Computed values

[RPBE-D3//r²SCAN+rVV10] SiH3(NMe2) adsorbed on hydroxylated monoclinic HfO2(-111), with 2.3 terminal OH, 2.3 bridging OH and 2.3 H2O per nm², coverage 0.76 per nm², intact (remark: not checked against measurements): adsorption energy (negative if bound) = -0.55 eV